- porous organosilicate glass (SiCOH) with a CH3:Si ratio of 2:3 (Si$_{27}$C$_{18}$O$_{45}$H$_{54}$ model), one triplet O2 molecule, diffusion bottleneck in a single cell, its center 2.96 Å from the closest atom of the guest-free glass, closest contact d(O–H) = 2.92 Å: r2SCAN on r2SCAN+rVV10 geometries (remark: not checked against measurements; the glass is a bond-switching model; the search can miss sites where the gas takes an electron or reacts; a lower path may be missing; the top is approximate, as no saddle converged) E$_{TS}$ − E$_{gas}$ for permeation (TS: highest point of the easiest path through the glass, gas: free-gas reference state) -0.04 eV, E$_a$ for diffusion (highest transition state on the easiest route through the glass vs. the most stable site) 0.03 eV
- low-density a-SiO$_2$, one Ar atom, at the migration bottleneck of one glass model, inside a ring with 9 Si and 9 O members, centred 2.78 Å from the nearest atom before gas insertion, tightest contact 2.93 Å from guest Ar to host O: rev-vdW-DF2 on r2SCAN+rVV10 geometries (remark: not checked against measurements; the glass is a bond-switching model) E$_{TS}$ − E$_{gas}$ for permeation (TS: highest point of the easiest path through the glass, gas: free-gas reference state) 0.02 eV, E$_a$ for diffusion (highest transition state on the easiest route through the glass vs. the most stable site) 0.23 eV
- fluorosilicate glass (SiOF) with 7% F (modelled as Si36F8O68), one H2O molecule, at one cell's bottleneck, in a ring of 10 Si and 10 O atoms, centred 2.37 Å from the nearest atom of the undisturbed glass, closest contact H to F 1.80 Å: r2SCAN+rVV10 (remark: not checked against measurements; the glass is a bond-switching model) E$_{TS}$ − E$_{gas}$ for permeation (TS: highest point of the easiest path through the glass, gas: free-gas reference state) -0.19 eV, E$_a$ for diffusion (highest transition state on the easiest route through the glass vs. the most stable site) 0.37 eV, ZPE correction to the activation energy of permeation 0.07 eV
- amorphous carbon-doped silicon oxide (SiCOH) with a methyl/Si molar ratio of one third (represented by Si$_{30}$C$_{10}$O$_{55}$H$_{30}$), one Cl2 molecule: PBE0-D3(BJ) on r2SCAN+rVV10 geometries (remark: not checked against measurements; the glass is a bond-switching model; in some cells a lower path may be missing, or the top is approximate, as no saddle converged) activation energy for permeation, from the gas phase to the top of the easiest path through the glass (median of 5 cells) 0.49 eV, median of E$_{TS}$ − E$_{min}$ for diffusion over 5 cells (TS: highest point of the easiest path through the glass, min: lowest-energy site) 1.03 eV
- Si$_{32}$C$_{16}$O$_{48}$H$_{32}$ supercell representing OSG (SiCOH) with one CH$_2$ bridge per three oxygen bridges, one Kr atom, in the ring of 10 Si, 3 C and 7 O atoms forming one cell's bottleneck, centered 1.6 Å from the closest atom of the undeformed glass, with a closest contact of 2.42 Å between Kr and H: PBE0-D3(BJ) on r2SCAN+rVV10 geometries (remark: not checked against measurements; the glass is a bond-switching model) E$_{TS}$ − E$_{gas}$ for permeation (TS: highest point of the easiest path through the glass, gas: free-gas reference state) 1.41 eV, E$_a$ for diffusion (highest transition state on the easiest route through the glass vs. the most stable site) 1.73 eV
- a-C:H network whose H atomic fraction is 36% (represented by C$_{96}$H$_{54}$), one Kr atom: r2SCAN on r2SCAN+rVV10 geometries (remark: not checked against measurements; the glass is a bond-switching model) activation energy for permeation, from the gas phase to the top of the easiest path through the glass (median of 5 cells) 3.16 eV, median of E$_{TS}$ − E$_{min}$ for diffusion over 5 cells (TS: highest point of the easiest path through the glass, min: lowest-energy site) 2.79 eV
- glassy Si$_4$O$_5$N$_2$, one HCl molecule, single-cell bottleneck in a ring containing 7 silicon, 3 nitrogen and 4 oxygen atoms, center-to-nearest-atom distance 2.14 Å in the pristine glass, closest approach 1.55 Å between H and O: rev-vdW-DF2 on r2SCAN+rVV10 geometries (remark: not checked against measurements; a learned potential made the glass; for the intact gas, which may also react with the glass; a lower path may be missing; the top is approximate, as no saddle converged) E$_{TS}$ − E$_{gas}$ for permeation (TS: highest point of the easiest path through the glass, gas: free-gas reference state) 2.69 eV, E$_a$ for diffusion (highest transition state on the easiest route through the glass vs. the most stable site) 2.80 eV
- hydrogenated amorphous silicon nitride (a-SiN:H, 20 at.% H, Si$_{44}$N$_{62}$H$_{26}$ supercell), one NO molecule, diffusion bottleneck in a single cell, its center 1.8 Å from the closest atom of the guest-free glass, closest contact d(O–H) = 2.03 Å: rev-vdW-DF2 on r2SCAN+rVV10 geometries (remark: not checked against measurements; the glass is a bond-switching model; bonds of the glass change; the search can miss sites where the gas takes an electron or reacts; for the intact gas, which may also react with the glass; the gas reacts beyond the saddle) E$_{TS}$ − E$_{gas}$ for permeation (TS: highest point of the easiest path through the glass, gas: free-gas reference state) 1.79 eV, E$_a$ for diffusion (highest transition state on the easiest route through the glass vs. the most stable site) 1.65 eV
- methyl-terminated OSG (SiCOH) with Me/Si = 1.0 (Si$_{22}$C$_{22}$O$_{33}$H$_{66}$ cell), one NH3 molecule, single-cell bottleneck, center-to-nearest-atom distance 2.1 Å in the pristine glass, closest gas–glass approach 2.14 Å between H and H: rev-vdW-DF2 on r2SCAN+rVV10 geometries (remark: not checked against measurements; the glass is a bond-switching model; the gas only turns or shifts at the saddle; one of the path's saddles is unconfirmed, so the barrier may be too low; a lower path may be missing) E$_{TS}$ − E$_{gas}$ for permeation (TS: highest point of the easiest path through the glass, gas: free-gas reference state) 0.05 eV, E$_a$ for diffusion (highest transition state on the easiest route through the glass vs. the most stable site) 0.43 eV
- amorphous Si$_{28}$B$_6$P$_4$O$_{75}$ (BPSG, 3 B : 2 P : 14 Si), one N2 molecule: r2SCAN+rVV10 (remark: not checked against measurements; the glass is a bond-switching model) activation energy for permeation, from the gas phase to the top of the easiest path through the glass (median of 5 cells) 0.92 eV, permeation activation energy E$_P$ including zero-point energy (highest point of the easiest path across the glass, gas-phase reference, 5-cell median) 0.98 eV, median of E$_{TS}$ − E$_{min}$ for diffusion over 5 cells (TS: highest point of the easiest path through the glass, min: lowest-energy site) 1.19 eV, ZPE-corrected E$_a$ for diffusion (energy maximum on the lowest-barrier route through the amorphous solid, relative to the deepest site, median of 5 cells) 1.21 eV
- a-SiC:H (42 at.% H, Si$_{40}$C$_{44}$H$_{60}$), one CO2 molecule, permeation bottleneck of one glass cell, within a ring comprising 9 silicon and 9 carbon atoms, nearest atom of the undisturbed matrix 1.19 Å from the centre, shortest contact 1.90 Å, C to H: r2SCAN on r2SCAN+rVV10 geometries (remark: not checked against measurements; the glass is a bond-switching model; for the intact gas, which may also react with the glass) E$_{TS}$ − E$_{gas}$ for permeation (TS: highest point of the easiest path through the glass, gas: free-gas reference state) 2.52 eV, E$_a$ for diffusion (highest transition state on the easiest route through the glass vs. the most stable site) 2.03 eV
- hydrogenated amorphous silicon carbonitride (SiCN:H) with 39% H (modelled as Si36N22C28H54), one He atom, at one cell's bottleneck, centred 1.88 Å from the nearest atom of the undisturbed glass, closest contact He to H 2.17 Å: PBE0-D3(BJ) on r2SCAN+rVV10 geometries (remark: not checked against measurements; the glass is a bond-switching model) E$_{TS}$ − E$_{gas}$ for permeation (TS: highest point of the easiest path through the glass, gas: free-gas reference state) 0.09 eV, E$_a$ for diffusion (highest transition state on the easiest route through the glass vs. the most stable site) 0.13 eV
- hydrogenated amorphous SiCN with 21 atomic percent hydrogen (simulated as Si$_{46}$N$_{32}$C$_{26}$H$_{28}$), one HF molecule: PBE0-D3(BJ) on r2SCAN+rVV10 geometries (remark: not checked against measurements; the glass is a bond-switching model; for the intact gas, which may also react with the glass; may be too low, as a cell with no path isn't counted; in some cells the gas reacts beyond the saddle, or one of the path's saddles is unconfirmed, so the barrier may be too low) activation energy for permeation, from the gas phase to the top of the easiest path through the glass (median of 3 cells) 0.39 eV, median of E$_{TS}$ − E$_{min}$ for diffusion over 3 cells (TS: highest point of the easiest path through the glass, min: lowest-energy site) 1.10 eV
- amorphous Al3O3N, one He atom, at one cell's bottleneck, in a ring of 5 Al, 1 N and 4 O atoms, centred 1.67 Å from the nearest atom of the undisturbed glass, closest contact He to O 2.00 Å: PBE0-D3(BJ) on r2SCAN+rVV10 geometries (remark: not checked against measurements; a learned potential made the glass) E$_{TS}$ − E$_{gas}$ for permeation (TS: highest point of the easiest path through the glass, gas: free-gas reference state) 1.68 eV, E$_a$ for diffusion (highest transition state on the easiest route through the glass vs. the most stable site) 1.59 eV
- amorphous SiOCN with 11 at.% H (Si$_{40}$O$_{40}$N$_{18}$C$_{10}$H$_{14}$ model), one CO2 molecule, at one cell's bottleneck, in a ring of 11 Si, 1 C, 3 N and 7 O atoms, centred 2.17 Å from the nearest atom of the undisturbed glass, closest contact C to H 2.32 Å: PBE0-D3(BJ) on r2SCAN+rVV10 geometries (remark: not checked against measurements; the glass is a bond-switching model; for the intact gas, which may also react with the glass) E$_{TS}$ − E$_{gas}$ for permeation (TS: highest point of the easiest path through the glass, gas: free-gas reference state) 0.03 eV, E$_a$ for diffusion (highest transition state on the easiest route through the glass vs. the most stable site) 0.52 eV
- glassy Ta$_2$O$_5$, one Ar atom, at the migration bottleneck of one glass model, inside a ring with 5 Ta and 5 O members, centred 1.35 Å from the nearest atom before gas insertion, tightest contact 2.48 Å from guest Ar to host O: rev-vdW-DF2 on r2SCAN+rVV10 geometries (remark: not checked against measurements; a learned potential made the glass; bonds of the glass change) E$_{TS}$ − E$_{gas}$ for permeation (TS: highest point of the easiest path through the glass, gas: free-gas reference state) 3.52 eV, E$_a$ for diffusion (highest transition state on the easiest route through the glass vs. the most stable site) 3.79 eV